First-principles data

MACE-MPA-0 (machine-learned potential) gives Pt4PdNi5 (P4/mmm) a bulk modulus B0 of 214 GPa.

PET-OMAD-S (machine-learned potential) gives Sc4AsS3 (I4/mmm) a bulk modulus B0 of 103 GPa.

hybrid DFT (HSE06) gives Hf3C2Si (P63/mmc) a bulk modulus B0 of 190 GPa.

DFT (PBEsol) predicts that Ta2TiO6 (P42/mnm) (remark: doubtful) has a bulk modulus B0 of 214 GPa.

MEAM (force field) gives MnFeNi2 (Pmmm) (remark: not the ground state) a bulk modulus B0 of 173 GPa.

MACE-MPA-0 (machine-learned potential) gives Zr3Cu4Al2 (C2/m) a bulk modulus B0 of 105 GPa.

hybrid DFT (HSE06) gives Ti2VPt (Ama2) a bulk modulus B0 of 197 GPa.

hybrid DFT (HSE06) predicts that Co2Ga2Sn (P-3m1) has a bulk modulus B0 of 148 GPa.

DFT (r2SCAN) gives Nb2MoSi (P42/mmc) a bulk modulus B0 of 215 GPa.

DFT (PBEsol) predicts that SnPbSb2O4Cl2 (Amm2) has a bulk modulus B0 of 58 GPa.

PET-OMat-S (machine-learned potential) predicts that Al3In2P3Sb2 (Imm2) has a bulk modulus B0 of 58 GPa.

DFT (PBEsol) predicts that SrAu2Ga (P63/mmc) has a bulk modulus B0 of 60 GPa.

SevenNet-l3i5 (machine-learned potential) gives Hf3Zr2Nb2N7 (R3m) a bulk modulus B0 of 269 GPa.

DFT (PBEsol) predicts that ordered ScTe0.5Se0.5 (R-3m) has a bulk modulus B0 of 79 GPa.

DFT (PBEsol) gives InAl2P2Sb (P3m1) a bulk modulus B0 of 63 GPa.

DFT (PBEsol) predicts that CaAu2In (P63/mmc) has a bulk modulus B0 of 82 GPa.

DFT (r2SCAN) gives Hf4MnRh3 (P4/mmm) a bulk modulus B0 of 186 GPa.

DFT (PBEsol) gives ordered WGe0.8Si1.2 (I4mm) a bulk modulus B0 of 215 GPa.

DFT (PBEsol) gives Sr2ZnGa2 (C2/m) a bulk modulus B0 of 39 GPa.

PET-OMat-S+D3(BJ) (machine-learned potential) gives ordered GaTe0.5Se0.5 (Pnma) a bulk modulus B0 of 29 GPa.

DFT (PBEsol) gives Zr6Al2GaN3 (C2/m) a bulk modulus B0 of 148 GPa.

DFT (PBEsol) gives BaAgSn (P213) a bulk modulus B0 of 42 GPa.

DFT (r2SCAN) gives half-Heusler MnIrSn a bulk modulus B0 of 129 GPa.

PET-OMat-S (machine-learned potential) gives CuAl2PSe2 (F222) a bulk modulus B0 of 70 GPa.

MACE-MPA-0 (machine-learned potential) gives BaSr3Cu2O6 (C2) a bulk modulus B0 of 93 GPa.

DFT (PBEsol) predicts that Pt10NiPd (Cm) has a bulk modulus B0 of 269 GPa.

PET-OMAD-S+D3(BJ) (machine-learned potential) gives In4SiCS2 (I-42m) a bulk modulus B0 of 68 GPa.

DFT (PBEsol) predicts that NbCoGe (F-43m) has a bulk modulus B0 of 198 GPa.

PET-OMat-S+D3(BJ) (machine-learned potential) gives Al5GaN2P3As (Cm) a bulk modulus B0 of 100 GPa.

As measured, Mg2C3 (β, monoclinic, C2/m) has a bulk modulus of 103 GPa. hybrid DFT (HSE06) predicts that Mg2C3 (Pnnm) has a bulk modulus B0 of 96 GPa.

MACE-MPA-0 (machine-learned potential) predicts that HfMoN (P4/nmm) has a bulk modulus B0 of 300 GPa.

PET-OMat-S (machine-learned potential) gives ordered Mg0.2Cd0.8S (I-4) a bulk modulus B0 of 54 GPa.